DFT results

Within r2SCAN+D3(BJ), ZnTa2O6 [C2/m] (remark: doubtful) is found to have an orientationally averaged effective hole mass (harmonic average) of 1.879 mₑ.
I8BrCl3 [P1] was studied in rVV10, where its formation enthalpy equals -0.50 eV/atom.
CsCdBiCl6 [P312] was studied in PET-OMAD-S (machine-learned potential), where its elastic stiffness coefficient c44 equals 5.46 GPa, its Hill-averaged Poisson ratio equals 0.341, its longitudinal wave speed c_L in a polycrystal equals 2.344 km s⁻¹, its polycrystalline shear wave velocity equals 1.150 km s⁻¹ and its elastic Debye temperature θ_D equals 117.4 K.
MgGaAlSeSTe2 [P1] ((010)-plane biaxial strain: +1%) was studied in PBEsol, where its lowest Γ-point phonon frequency excluding acoustic modes (imaginary reported as negative) equals 63.20 1/cm, its mean clamped-ion dielectric constant equals 7.075 and its static refractive index n(0) averaged over directions equals 2.660.